compound & symmetry & case & functional & result & experiment \\
\hline
NaLiTa2S6 & Cmmm & - & MACE-MPA-0 (machine-learned potential) & lowest optical phonon at the zone centre (negative if imaginary) -183.2 cm⁻¹ & - \\
cadmium iodide (CdI$_{2}$) & - & nanosheet & CHGNet 0.3.0 (machine-learned potential) & lowest optical phonon at the zone centre (negative if imaginary) 38.41 cm⁻¹ & - \\
Sr2GaAsN4 & P4mm & - & PET-OMat-S (machine-learned potential) & lowest optical phonon at the zone centre (negative if imaginary) 91.68 cm⁻¹ & - \\
SnGeS$_{2}$ & Pmn2$_{1}$, no. 31 & - & vdW-DF & lowest optical phonon at the zone centre (negative if imaginary) 28.31 cm⁻¹ & - \\
ferric vanadate (FeVO$_{4}$) & Cmmm, no. 65 & - & MACE-MPA-0 (machine-learned potential) & lowest optical phonon at the zone centre (negative if imaginary) -259.2 cm⁻¹ & - \\
germanium diselenide (GeSe$_{2}$) & - & nanosheet, in-plane strain: +3.2%, biaxial & DFT (r2SCAN) & lowest optical phonon at the zone centre (negative if imaginary) 100.3 cm⁻¹ & - \\
AlBNP & P$\bar{6}$m2, no. 187 & [1$\bar{1}$00]–[11$\bar{2}$0] shear strain: +4.5% & PET-MAD-S 1.6+D3(BJ) (machine-learned potential) & lowest optical phonon at the zone centre (negative if imaginary) 46.52 cm⁻¹ & - \\
B$_{2}$NP & R3m, no. 160 & biaxial ε$_{∥}$ = +3%, (0001) plane & DFT (LDA) & lowest optical phonon at the zone centre (negative if imaginary) 290.9 cm⁻¹ & - \\
ZnSnSeTe & P4/mmm, no. 123 & - & DFT (LDA) & lowest optical phonon at the zone centre (negative if imaginary) -95.85 cm⁻¹ & - \\
Cu$_{2}$CN$_{2}$ & I4/mmm, no. 139 & biaxial ε$_{∥}$ = -2.25%, (100) plane & DFT (PBEsol) & lowest optical phonon at the zone centre (negative if imaginary) 59.05 cm⁻¹ & - \\
Al$_{4}$PAs$_{2}$Sb & P3m1, no. 156 & - & SevenNet-0 (machine-learned potential) & lowest optical phonon at the zone centre (negative if imaginary) 43.14 cm⁻¹ & - \\
beryllium (Be) & P6$_{3}$/mmc, no. 194 & - & DFT (PBEsol) & lowest optical phonon at the zone centre (negative if imaginary) 472.2 cm⁻¹ & - \\
zinc germanium nitride (ZnGeN$_{2}$) & R3m, no. 160 & [11$\bar{2}$0]–[1$\bar{1}$00] shear strain: +2.25% & SevenNet-l3i5 (machine-learned potential) & lowest optical phonon at the zone centre (negative if imaginary) 120.1 cm⁻¹ & - \\
copper tungsten sulfide (Cu$_{2}$WS$_{4}$) & - & nanosheet, in-plane uniaxial ε = +4%, ⊥ shortest lattice translation & PET-OMat-S (machine-learned potential) & lowest optical phonon at the zone centre (negative if imaginary) 89.47 cm⁻¹ & - \\
AlInN$_{2}$ & P4/mmm, no. 123 & - & DFT (PBEsol) & lowest optical phonon at the zone centre (negative if imaginary) -100.4 cm⁻¹ & - \\
CrNb$_{2}$Hf$_{2}$C$_{5}$ & R3m, no. 160 & - & SevenNet-l3i5 (machine-learned potential) & lowest optical phonon at the zone centre (negative if imaginary) 76.97 cm⁻¹ & - \\
Zn$_{2}$SeTe & R3m, no. 160 & - & DFT (r2SCAN) & lowest optical phonon at the zone centre (negative if imaginary) 49.00 cm⁻¹ & - \\
GaAuLi$_{2}$ & F$\bar{4}$3m, no. 216 & - & DFT (LDA) & lowest optical phonon at the zone centre (negative if imaginary) 142.8 cm⁻¹ & - \\
InGa2Sb3 & I-4m2 & +2.4% biaxial strain in the (100) plane, other dimensions held & PET-OMAD-S+D3(BJ) (machine-learned potential) & lowest optical phonon at the zone centre (negative if imaginary) 42.99 cm⁻¹ & - \\
PtHfS$_{4}$ & P2/m, no. 10 & uniaxial [100] strain of +2% & PBE+D3(BJ) & lowest optical phonon at the zone centre (negative if imaginary) -84.21 cm⁻¹ & - \\
wurtzite indium nitride & - & biaxial ε$_{∥}$ = -2.25%, (11$\bar{2}$0) plane & MACE-MPA-0 (machine-learned potential) & lowest optical phonon at the zone centre (negative if imaginary) 88.75 cm⁻¹ & - \\
HgAsSe2 & R-3m & - & PET-OMat-S (machine-learned potential) & lowest optical phonon at the zone centre (negative if imaginary) 52.09 cm⁻¹ & - \\
lanthanum hexaboride (LaB$_{6}$) & Pm$\bar{3}$m, no. 221 & - & RPBE+D3 & lowest optical phonon at the zone centre (negative if imaginary) 180.8 cm⁻¹ & - \\
MoW$_{2}$S$_{6}$ & P3m1, no. 156 & ε$_{biax}$ = +3% in the (0001) plane, all other strains zero & PET-MAD-S 1.6+D3(BJ) (machine-learned potential) & lowest optical phonon at the zone centre (negative if imaginary) 19.69 cm⁻¹ & - \\
Sn3N4 & I-43d & - & PET-OMAD-S+D3(BJ) (machine-learned potential) & lowest optical phonon at the zone centre (negative if imaginary) 68.82 cm⁻¹ & - \\
NiRuSi$_{2}$ & Pmn2$_{1}$, no. 31 & - & DFT (PBE) & lowest optical phonon at the zone centre (negative if imaginary) 119.0 cm⁻¹ & - \\
Ag3Ga3Sn2 & Pmm2 & - & PET-OMAD-S (machine-learned potential) & lowest optical phonon at the zone centre (negative if imaginary) 30.13 cm⁻¹ & - \\
MoWN$_{2}$ & P$\bar{6}$m2, no. 187 & biaxial ε$_{∥}$ = -2%, (0001) plane & PET-MAD-S 1.6 (machine-learned potential) & lowest optical phonon at the zone centre (negative if imaginary) 104.1 cm⁻¹ & - \\
LiBGeO4 & I-4 & - & DFT (PBEsol) & lowest optical phonon at the zone centre (negative if imaginary) 230.4 cm⁻¹; mean electronic relative permittivity 3.068; long-wavelength refractive index (mean over directions) 1.752; birefringence (extraordinary less ordinary index) 0.015 & refractive index 1.6857 (at 589 nm, middle principal value) \\
bct Si & I4/mmm & - & DFT (PBEsol) & lowest optical phonon at the zone centre (negative if imaginary) 133.1 cm⁻¹ & - \\
Hg$_{2}$BeS$_{2}$Se & P3m1, no. 156 & - & MACE-MPA-0 (machine-learned potential) & lowest optical phonon at the zone centre (negative if imaginary) 19.78 cm⁻¹ & - \\
MoWS$_{2}$Se$_{2}$ & - & nanosheet, in-plane strain: +1.5%, biaxial & PET-OMat-S (machine-learned potential) & lowest optical phonon at the zone centre (negative if imaginary) 110.0 cm⁻¹ & - \\